Simulation summary

Compound & Space group & Case & Theory & Remark & Result \\
\hline
Ag2HgSbTe4 & I-42m & - & WC & - & DOS within ~0.2 eV of EF 0.437 states/eV per atom \\
NbW2 & Fd-3m & - & SCAN & - & DOS within ~0.2 eV of EF 1.056 states/eV per atom \\
ZnFeIr2 & Fm-3m & - & PBEsol+SOC & - & DOS within ~0.2 eV of EF 0.560 states/eV per atom; highest spin moment of any atom 3.030 μB; maximum absolute local orbital moment 0.109 μB \\
Zr2W3Cr & R-3m & - & LAK & - & DOS within ~0.2 eV of EF 0.433 states/eV per atom \\
CoNiSi2 & Pmc21 & - & r2SCAN & - & DOS within ~0.2 eV of EF 0.311 states/eV per atom \\
CoCuAl2 & Imm2 & - & PBEsol & - & DOS within ~0.2 eV of EF 0.447 states/eV per atom; mean Fermi velocity ⟨vF⟩ 4.357 10⁵ m/s \\
Ti6NiPt & Pm-3 & - & r2SCAN+rVV10 & - & DOS within ~0.2 eV of EF 1.151 states/eV per atom \\
Ti2InN MAX phase & - & uniaxial strain ε = -2.4% along [1-100] & v2-sregTM & - & DOS within ~0.2 eV of EF 0.498 states/eV per atom \\
La4Pd5In & P4/mmm & - & PBEsol & - & DOS within ~0.2 eV of EF 0.766 states/eV per atom \\
CaCoSb2 & P4/nmm & - & PBEsol & - & DOS within ~0.2 eV of EF 0.550 states/eV per atom; spin polarisation in the vicinity of the Fermi level 11.38 %; highest spin moment of any atom 0.603 μB; orbital part of the moment on the most strongly magnetic element 0.044 μB \\
WSi & P213 & - & HSE06 & - & DOS within ~0.2 eV of EF 0.396 states/eV per atom \\
Rh2Ni3 & Immm & +1.5% biaxial strain parallel to (001) & BEEF-vdW & - & DOS within ~0.2 eV of EF 1.627 states/eV per atom; spin polarisation in the vicinity of the Fermi level -21.72 % \\
Mg4InSe5 & I4/mmm & - & HSE06 & - & DOS within ~0.2 eV of EF 0.052 states/eV per atom \\
TaNi2B4 & Immm & - & HSE06 & - & DOS within ~0.2 eV of EF 0.251 states/eV per atom \\
NbCo4Pt & F-43m & - & PBEsol+SOC & - & DOS within ~0.2 eV of EF 1.702 states/eV per atom; highest spin moment of any atom 1.168 μB; maximum absolute local orbital moment 0.087 μB \\
Hg2Zn2S3Te & P4mm & - & PBEsol+D3(BJ) & - & DOS within ~0.2 eV of EF 0.151 states/eV per atom \\
Mn2Ge & P63/mmc & +1.5% biaxial strain parallel to (0001) & PBEsol & - & DOS within ~0.2 eV of EF 0.943 states/eV per atom; spin polarisation in the vicinity of the Fermi level -16.35 %; highest spin moment of any atom 2.310 μB; magnetocrystalline anisotropy energy (positive for an easy axis) 0.174 meV atom⁻¹; Ku 2.230 MJ/m³; orbital part of the moment on the most strongly magnetic element 0.032 μB \\
Sc2InSe & P63/mmc & - & LDA & - & DOS within ~0.2 eV of EF 0.572 states/eV per atom \\
PdAuSb2 & P-3m1 & at p = 4 GPa & mBEEF & - & DOS within ~0.2 eV of EF 0.383 states/eV per atom; mean Fermi velocity ⟨vF⟩ 8.113 10⁵ m/s \\
AlTi4W5 & P4/mmm & - & TM & - & DOS within ~0.2 eV of EF 1.185 states/eV per atom \\
BaHgSi & P63/mmc & - & LDA & - & DOS within ~0.2 eV of EF 0.320 states/eV per atom; shear modulus (VRH average) 36.60 GPa; Young's modulus (Voigt–Reuss–Hill average) 91.41 GPa; elastic constant C11 126.4 GPa; elastic constant C12 37.17 GPa; elastic constant C13 39.21 GPa \\
Zn2VSe4 & I-4 & +1.2% biaxial strain parallel to (001) & r2SCAN & - & DOS within ~0.2 eV of EF 0.303 states/eV per atom; spin polarisation in the vicinity of the Fermi level 100 %; highest spin moment of any atom 1.254 μB; E_strain 1.079 meV atom⁻¹; mean in-plane normal stress in the tension-positive convention 0.657 GPa \\
LiAc2OsSe6 & Fm-3m & - & HSE06 & - & DOS within ~0.2 eV of EF 0.798 states/eV per atom \\
Ti4Al3 & P6/mmm & +2% uniaxial strain along [11-20] & LDA & - & DOS within ~0.2 eV of EF 0.618 states/eV per atom \\
WRh2Co & Ama2 & - & HSE06 & - & DOS within ~0.2 eV of EF 0.403 states/eV per atom; spin polarisation in the vicinity of the Fermi level 30.90 %; highest spin moment of any atom 2.022 μB \\
Ta3Mo5 & Imm2 & - & vdW-DF2 & - & DOS within ~0.2 eV of EF 0.499 states/eV per atom \\
V3NbAl2N2 & P3m1 & - & PBEsol & - & DOS within ~0.2 eV of EF 0.606 states/eV per atom \\
Pt4Ag3Sn & I4/mmm & +2.4% biaxial strain in the (110) plane & SG4 & doubtful: the k-mesh, or the interpolation on it, may be too coarse & DOS within ~0.2 eV of EF 0.374 states/eV per atom \\
NbW4 & I4/m & - & vdW-DF-cx & - & DOS within ~0.2 eV of EF 0.391 states/eV per atom \\
Ti5Zn3 & Cmmm & in the Ti5Al3 lattice & r2SCAN & - & DOS within ~0.2 eV of EF 1.115 states/eV per atom \\
ScIrRu2 & P4/mmm & - & r2SCAN & - & DOS within ~0.2 eV of EF 1.062 states/eV per atom; mean Fermi velocity ⟨vF⟩ 4.279 10⁵ m/s \\
Sc3MnPd4 & P4/mmm & - & MS-PBEl & - & DOS within ~0.2 eV of EF 0.589 states/eV per atom; spin polarisation in the vicinity of the Fermi level -5.16 %; highest spin moment of any atom 3.626 μB \\